Simulation summary

| compound | space group | system | method | remark | result |
|---|---|---|---|---|---|
| TiTa7 | P4/mmm | +1% uniaxial strain along [001] | MS-PBEl | - | N(E) within ~0.2 eV of E_F 1.545 states/eV per atom |
| Au3NiIn2 | P3m1 | - | hybrid DFT (HSE06) | - | N(E) within ~0.2 eV of E_F 0.327 states/eV per atom |
| trigonal Ni₂Co₄Fe₂Mn | P3m1 | on the lattice of MnFe2Co4Pd2 | rVV10 | - | N(E) within ~0.2 eV of E_F 1.397 states/eV per atom; spin polarisation of the electronic states near the Fermi level -43.86 %; maximum spin magnetic moment on a single atom 2.586 μB |
| tetragonal GaAlCa₂N₂ | P4mm | on the lattice of Ca2InGaN2 | DFT (LDA) | doubtful: the k-mesh, or the interpolation on it, may be too coarse | N(E) within ~0.2 eV of E_F 0.142 states/eV per atom |
| SrAuAs | P-6m2 | - | DFT-PBEsol | - | N(E) within ~0.2 eV of E_F 0.254 states/eV per atom; mean Fermi velocity ⟨v_F⟩ 3.870 10⁵ m/s |
| rhombohedral Al₂V₅C₃ | R3̄m | +4.5% shear strain between [1-100] and [11-20] | HISS | - | N(E) within ~0.2 eV of E_F 0.342 states/eV per atom |
| orthorhombic PtLaGeSi | Cmcm | - | BEEF-vdW | - | N(E) within ~0.2 eV of E_F 0.357 states/eV per atom |
| monoclinic Ga₂As₂Se₃Te₃ | P2/m | - | r²SCAN+D3(BJ) | - | N(E) within ~0.2 eV of E_F 0.270 states/eV per atom; isotropic shear modulus μ (Hill approximation) 21.25 GPa; VRH Young's modulus 53.36 GPa; Hill-averaged Poisson ratio 0.256; longitudinal sound velocity v_l (polycrystalline) 3.265 km/s; transverse acoustic velocity v_T in polycrystalline form 1.871 km/s |
| tetragonal CoLaSiP | P4/nmm | - | hybrid DFT (HSE06) | - | N(E) within ~0.2 eV of E_F 0.281 states/eV per atom; spin polarisation of the electronic states near the Fermi level 19.18 %; isotropic shear modulus μ (Hill approximation) 53.25 GPa; VRH Young's modulus 134.8 GPa; elastic stiffness constant C11 197.1 GPa; elastic stiffness constant C12 39.21 GPa |
| NiMgAs | F-43m | - | hybrid DFT (HSE06) | - | N(E) within ~0.2 eV of E_F 0.387 states/eV per atom; mean Fermi velocity ⟨v_F⟩ 7.862 10⁵ m/s |
| monoclinic Ni₂Au₂W | C2/m | on the lattice of WPt2Ni2 | OFR2 | - | N(E) within ~0.2 eV of E_F 0.603 states/eV per atom |
| cubic Al₂Pd | Fm3̄m | at 16 GPa | HISS+SOC | - | N(E) within ~0.2 eV of E_F 0.295 states/eV per atom; mean Fermi velocity ⟨v_F⟩ 13.23 10⁵ m/s |
| tetragonal HfCo₂Si₂ | I4/mmm | +1% uniaxial strain along [110] | hybrid DFT (HSE06) | - | N(E) within ~0.2 eV of E_F 0.288 states/eV per atom |
| Hf2Zr3N4 | P-3m1 | at 6 GPa | rSCAN | doubtful | N(E) within ~0.2 eV of E_F 0.380 states/eV per atom |
| monoclinic TiZr₂Te₆ | C2/m | - | TM | - | N(E) within ~0.2 eV of E_F 0.343 states/eV per atom |
| MgZnPb | P63/mmc | - | DFT-PBEsol | - | N(E) within ~0.2 eV of E_F 0.392 states/eV per atom; elastic stiffness constant C11 54.98 GPa; elastic stiffness constant C12 61.65 GPa; elastic stiffness constant C13 32.17 GPa; elastic stiffness constant C33 74.02 GPa; elastic stiffness constant C44 5.97 GPa |